Computed values

r²SCAN+rVV10 gives the reaction P=O + H2 → P(H)-OH of one molecule with one P=O bond in BPSG dielectric containing three boron and two phosphorus atoms per 14 silicon atoms (represented by Si28B6P4O75) (at one 1.46 Å bond picked as typical, with the attacked P bonded to 4 O, and the double bond's O to 1 P, with the molecule beside it, before it reacts) (remark: the glass is a bond-switching model) a distance from the attacked P to the double bond's O of 1.46 Å, a distance from the attacked P to the molecule's attacking H of 3.24 Å, a distance from the molecule's attacking H to the transferred H of 0.75 Å and a distance from the double bond's O to the transferred H of 2.83 Å.